Calculated properties

| crystal | space group | theory | lattice thermal conductivity along a at 300 K by the Boltzmann equation in r2SCAN [W/(m K)] | lattice thermal conductivity along b at 300 K by the Boltzmann equation in r2SCAN [W/(m K)] | lattice thermal conductivity along c at 300 K by the Boltzmann equation in r2SCAN [W/(m K)] | free path beyond which half of the heat is carried at 300 K by the Boltzmann equation in r2SCAN [nm] | mean lattice thermal conductivity with one isotope of each element at 300 K by the Boltzmann equation in r2SCAN [W/(m K)] | share of the heat-carrying phonons' scattering that is by four-phonon collisions at 300 K by the Boltzmann equation in r2SCAN [%] |
|---|---|---|---|---|---|---|---|---|
| CaB2C6 | Fmm2 | DFT-r2SCAN | 83.43 | 10.15 | 72.77 | 34.5 | 62.63 | 5.0 |